DFT results

CrNbRuSe<sub>6</sub> (space group #1) by r²SCAN+rVV10 => energy of formation -0.7 eV/atom
Au6AlP3 (space group P-1) by r²SCAN+rVV10 => energy of formation -0.1 eV/atom
AsGe<sub>2</sub>La<sub>2</sub>N<sub>5</sub> (space group #4), spin-unpolarized by r2SCAN => energy of formation -0.7 eV/atom
MoN<sub>5</sub>Sc<sub>3</sub> (space group #166) by r2SCAN => energy of formation -1.5 eV/atom
Cr<sub>2</sub>Ge<sub>3</sub>O<sub>10</sub> (space group #8) by r²SCAN+rVV10 => energy of formation -2.0 eV/atom
BiO<sub>6</sub>Rh<sub>2</sub> (space group #58) by r2SCAN => energy of formation -0.9 eV/atom
O<sub>6</sub>Rh<sub>2</sub>SnZn (space group #13) by r²SCAN+rVV10 => energy of formation -1.4 eV/atom
Mn<sub>8</sub>Sn<sub>5</sub>Ti<sub>7</sub> (space group #119) by r2SCAN => energy of formation -0.3 eV/atom
Ba<sub>4</sub>H<sub>7</sub> (space group #194) by r2SCAN => energy of formation -0.6 eV/atom
Mn7B3 (space group P63mc) by r2SCAN => energy of formation -0.2 eV/atom
GePt<sub>3</sub>Se<sub>5</sub> (space group #8) by r²SCAN+rVV10 => energy of formation -0.4 eV/atom
KMnP (space group P63/mmc) by r2SCAN => energy of formation -0.5 eV/atom